DFT results

Au$_{2}$HgPbTe$_{4}$ (space group I-42m), at the lattice parameters of Au$_{2}$HgGeTe$_{4}$
functional: DFT-PBEsol
N(E) within ~0.2 eV of E$_{F}$: 0.297 states/eV per atom

A15 Fe (space group Pm-3n), ε$_{biax}$ = -1.2% in the (001) plane
functional: MACE-MPA-0 (machine-learned potential)
remark: without LO-TO splitting
maximum zone-center phonon frequency (no LO-TO splitting): 272 cm⁻¹

TaNb$_{2}$V$_{3}$Mn$_{6}$ (space group Cmmm)
functional: MS2
N(E) within ~0.4 eV of E$_{F}$: 0.363 states/eV per atom

Li2InAlSe2S2 (space group C2)
functional: DFT (r2SCAN)
harmonic average of the effective mass of holes over crystal directions: 0.635 m_e
Γ-point frequency of the computational cell's topmost phonon branch: 427.1 cm⁻¹
E$_{mix}$ (ref. Li$_{2}$InAlSe$_{4}$ and Li$_{2}$InAlS$_{4}$, both I-4): 4.441 meV per atom

LaGdCo$_{6}$B$_{4}$ (space group P6/mmm)
functional: BEEF-vdW
heat of formation: -0.4 eV atom⁻¹

Ti$_{5}$W$_{3}$ (space group Cmmm)
functional: DFT-PBEsol
lowest optical phonon frequency at Γ (imaginary shown as negative): 38.36 cm⁻¹

BeHF (space group I2$_{1}$2$_{1}$2$_{1}$), ε$_{biax}$ = -1% in the (100) plane
functional: DFT-PBEsol
remark: without LO-TO splitting
maximum zone-center phonon frequency (no LO-TO splitting): 2017 cm⁻¹

Ba$_{2}$AlTaO$_{6}$ (space group Fm-3m)
functional: r²SCAN+D3(BJ)
lowest optical phonon frequency at Γ (imaginary shown as negative): 142.7 cm⁻¹
average high-frequency dielectric constant: 4.318
long-wavelength refractive index n$_{∞}$ averaged over polarisation directions: 2.078
refractive index difference n$_{e}$ − n$_{o}$: 0.000

ScIr$_{2}$In (space group Fm-3m)
functional: HSEsol
N(E) within ~0.2 eV of E$_{F}$: 0.088 states/eV per atom

Zn$_{6}$S$_{3}$Se$_{2}$Te (space group P-4m2)
functional: BEEF-vdW
mean atomic volume: 23 Å³/atom

CuSnAsTe (space group R3m)
functional: DFT-PBEsol
remark: without LO-TO splitting
maximum zone-center phonon frequency (no LO-TO splitting): 223 cm⁻¹

HgGaSeI (space group P3m1)
functional: HSE06+D3
calculated bandgap: 1.5 eV

Y$_{2}$GeC (space group R-3m)
functional: DFT-PBEsol
B$_{0}$: 86 GPa

Re2CoZn (space group P4mm)
functional: PET-OMat-S (machine-learned potential)
heat of formation: 0.2 eV atom⁻¹

Sn$_{2}$CuIn (space group P4/mmm), at the lattice parameters of Ag$_{2}$CuIn
functional: LDA (VWN)
N(E) within ~0.2 eV of E$_{F}$: 0.365 states/eV per atom

ScZr$_{4}$Cu (space group P4/mmm)
functional: DFT (r2SCAN)
N(E) within ~0.2 eV of E$_{F}$: 1.179 states/eV per atom
intraband plasma frequency ω$_{p}$ (isotropic average): 2.986 eV
basal-plane Drude plasma energy ħω_p: 3.390 eV
intraband plasma energy for polarisation parallel to the c axis: 1.938 eV
direction-averaged resistivity scaling figure of merit (ρ$_{0λ}$): 16.16 10⁻¹⁶ Ω m²
ab-plane ρ × λ: 12.71 10⁻¹⁶ Ω m²

Mg$_{4}$Zn$_{3}$O$_{7}$ (space group I4/mmm)
functional: r²SCAN+D3(BJ)
remark: doubtful: it includes the strain energy of another functional's geometry
heat of formation: -2.5 eV atom⁻¹

Fe$_{6}$TlGe (space group P4/mmm)
functional: HISS
remark: doubtful: it relaxed to a cell whose proportions differ from the given one's by over 8%
N(E) within ~0.2 eV of E$_{F}$: 0.333 states/eV per atom
spin polarization ratio near the Fermi energy: -32.20 %
largest atomic spin magnetic moment: 3.283 μ_B

Ta3CN2 (space group Ima2)
functional: DFT (r2SCAN)
N(E) within ~0.4 eV of E$_{F}$: 0.213 states/eV per atom

D022 VAl3 (space group I4/mmm), -0.5% biaxial strain in the (110) plane
functional: hybrid DFT (HSE06)
N(E) within ~0.2 eV of E$_{F}$: 0.141 states/eV per atom
strain energy: 0.784 meV per atom
mean biaxial stress (tension positive): -1.764 GPa

Sr2Ni3P4 (space group P-4m2)
functional: DFT (r2SCAN)
D$_{calc}$: 5.267 g/cm3
avg. NN distance r$_{NN}$: 2.457 Å
lattice constant a: 4.022 Å
lattice parameter c: 9.263 Å
⟨d$_{NN}$⟩ (Sr site, 15-fold coordination): 3.104 Å

TaW$_{5}$Mo$_{2}$ (space group I4/mmm)
functional: PET-OMat-S (machine-learned potential)
mean atomic volume: 16 Å³/atom

MgCd$_{2}$S$_{2}$Te (space group P3m1), ε$_{biax}$ = +1.5% in the (0001) plane
functional: DFT-PBEsol
strain energy: 2.947 meV per atom
mean biaxial stress (tension positive): 1.268 GPa

Ba2SnGe (space group Amm2)
functional: r²SCAN+SOC
N(E) within ~0.2 eV of E$_{F}$: 0.303 states/eV per atom
Fermi-surface average of v$_{F}$: 3.099 10⁵ m/s

Sc$_{3}$Y$_{2}$Al$_{2}$N$_{7}$ (space group R-3m)
functional: LAK
remark: doubtful: it includes the strain energy of another functional's geometry
heat of formation: -1.7 eV atom⁻¹

Cs$_{2}$Na$_{2}$HgAs$_{2}$ (space group R-3m)
functional: DFT-PBEsol
conduction-band effective mass: 0.27 m_e

TiCoGe (space group P6$_{3}$/mmc), at the lattice parameters of MnCoGe
functional: hybrid DFT (HSE06)
remark: doubtful; without LO-TO splitting
maximum zone-center phonon frequency (no LO-TO splitting): 331 cm⁻¹

AgCuCdSnSeS$_{3}$ (space group P1), +3% equibiaxial strain in (010), other strain components zero
functional: r²SCAN+D3(BJ)-ATM
calculated E$_{g}$^dir: 0.200 eV

NbPt (space group Pmma)
functional: DFT-PBEsol
lowest optical phonon frequency at Γ (imaginary shown as negative): 89.71 cm⁻¹

YbPd2Si2 (space group I4/mmm)
functional: DFT-PBEsol
remark: without LO-TO splitting
maximum zone-center phonon frequency (no LO-TO splitting): 422 cm⁻¹

Mg$_{2}$LiGaS$_{4}$ (space group I-42m)
functional: PET-MAD-S 1.6 (machine-learned potential)
C$_{44}$: 31.71 GPa
Hill-averaged Poisson ratio: 0.319
polycrystalline longitudinal sound velocity: 5.668 km s⁻¹
v$_{t}$ (polycrystal): 2.920 km s⁻¹
Debye temperature from elastic constants: 350.3 K

RhCuAl (space group P-3m1)
functional: DFT-PBEsol
mean atomic volume: 13 Å³/atom